Computed values

- I in place of one Ni atom 5.0 Å below the Ni/Si-terminated NiSi(010) surface, axes b < a < c: rev-vdW-DF2 (remark: metastable, as a structure with a displaced host atom lies lower) I height above the topmost atoms of the clean surface -4.76 angstrom, I displacement from the ideal lattice site 0.57 angstrom, d_min(I–Ni) 2.43 angstrom, d_min(I–Si) 2.64 angstrom, Bader effective charge of I -0.27 e, largest shift in a host atom's position 1.12 angstrom